Calculated properties

- NaCrCl3 (#20): r²SCAN+U+rVV10 site magnetic moment (max.) 3.45 μB, saturation magnetization 0.00 T, E(lowest non-FM order) − E(FM) -50 meV per magnetic atom
- CrNpS3 (#62): DFT-r2SCAN site magnetic moment (max.) 3.71 μB, saturation magnetization 0.00 T
- RbKMn2F6 (Fm-3m): r²SCAN+U site magnetic moment (max.) 4.24 μB, saturation magnetization 0.00 T, E(lowest non-FM order) − E(FM) -31.3 meV per magnetic atom
- CsCoCl3 (Pm-3m): r²SCAN+U+rVV10 site magnetic moment (max.) 2.66 μB, saturation magnetization 0.00 T, E(lowest non-FM order) − E(FM) -71 meV per magnetic atom [measured: CsCoCl3 (phase not stated): ordered moment 3 μB (powder, for Co, 4.2 K, neutron diffraction)]
- Ni3CuH2 (#65): DFT-r2SCAN site magnetic moment (max.) 0.46 μB, saturation magnetization 0.15 T, magnitude of the spin polarization at the Fermi level 44 %, E(lowest non-FM order) − E(FM) 9 meV per magnetic atom
- Mn3Co3B2C (#189): DFT-r2SCAN site magnetic moment (max.) 3.07 μB, saturation magnetization 1.79 T, magnitude of the spin polarization at the Fermi level 31 %, E(lowest non-FM order) − E(FM) 147 meV per magnetic atom
- La2CoO3F3 (#15): DFT-r2SCAN site magnetic moment (max.) 2.88 μB, saturation magnetization 0.00 T, E(lowest non-FM order) − E(FM) -111 meV per magnetic atom
- Zr2FeAl3 (#53): DFT-r2SCAN site magnetic moment (max.) 2.52 μB, saturation magnetization 0.00 T, magnitude of the spin polarization at the Fermi level 0.0 %, E(lowest non-FM order) − E(FM) -102 meV per magnetic atom
- NiMoO3 (P-1): r²SCAN+U (remark: the magnetic order is undecided) site magnetic moment (max.) 1.66 μB, saturation magnetization 0.00 T
- full-Heusler ScCo2Ge: DFT-r2SCAN site magnetic moment (max.) 1.15 μB, saturation magnetization 0.00 T, magnitude of the spin polarization at the Fermi level 0.0 %, E(lowest non-FM order) − E(FM) -31 meV per magnetic atom
- Pa2N2Po (#139): DFT-r2SCAN (remark: the magnetic order is undecided) site magnetic moment (max.) 0.63 μB, saturation magnetization 0.23 T, magnitude of the spin polarization at the Fermi level 100 %, E(lowest non-FM order) − E(FM) 3 meV per magnetic atom
- KCuGaF6 (P-421m): r²SCAN+rVV10 site magnetic moment (max.) 0.72 μB, saturation magnetization 0.00 T, E(lowest non-FM order) − E(FM) -120 meV per magnetic atom
- NpNiB4 (#55): DFT-r2SCAN (remark: the magnetic order is undecided) site magnetic moment (max.) 2.97 μB, saturation magnetization 0.70 T, magnitude of the spin polarization at the Fermi level 3 %
- FeNbVO6 (#102): r²SCAN+U site magnetic moment (max.) 3.97 μB, saturation magnetization 0.00 T, E(lowest non-FM order) − E(FM) -41 meV per magnetic atom
- CaMnInO4 (C2): DFT-r2SCAN site magnetic moment (max.) 3.22 μB, saturation magnetization 0.00 T, E(lowest non-FM order) − E(FM) -11 meV per magnetic atom
- MgNi2Cl6 (#43): r²SCAN+U site magnetic moment (max.) 1.69 μB, saturation magnetization 0.25 T, E(lowest non-FM order) − E(FM) 2 meV per magnetic atom
- Mn2SeS (#122): DFT-HSE06 site magnetic moment (max.) 4.31 μB, saturation magnetization 0.00 T, E(lowest non-FM order) − E(FM) -102 meV per magnetic atom
- CaEuZr2O6 (Pmn21): DFT-r2SCAN (remark: the magnetic order is undecided) site magnetic moment (max.) 6.64 μB, saturation magnetization 0.61 T, E(lowest non-FM order) − E(FM) 0.0 meV per magnetic atom
- K2AgCuF6 (#14): DFT-r2SCAN site magnetic moment (max.) 1.03 μB, saturation magnetization 0.00 T, E(lowest non-FM order) − E(FM) -49.9 meV per magnetic atom
- vanadium tetrachloride (#13): r²SCAN+U+rVV10 (remark: the magnetic order is undecided) site magnetic moment (max.) 0.96 μB, saturation magnetization 0.10 T, E(lowest non-FM order) − E(FM) 0.0 meV per magnetic atom
- CsAgCuF5 (#15): DFT-r2SCAN site magnetic moment (max.) 1.02 μB, saturation magnetization 0.00 T, magnitude of the spin polarization at the Fermi level 0.0 %
- Na2VSiO5 (P4/nmm): r²SCAN+U site magnetic moment (max.) 0.72 μB, saturation magnetization 0.00 T, E(lowest non-FM order) − E(FM) -1 meV per magnetic atom
- Sr3CoPdO5 (C2/c): r²SCAN+U site magnetic moment (max.) 2.43 μB, saturation magnetization 0.00 T, E(lowest non-FM order) − E(FM) -24 meV per magnetic atom
- Mg2Mn2CrO8 (#12): r²SCAN+U (remark: the magnetic order is undecided) site magnetic moment (max.) 2.62 μB, saturation magnetization 0.67 T, E(lowest non-FM order) − E(FM) 1 meV per magnetic atom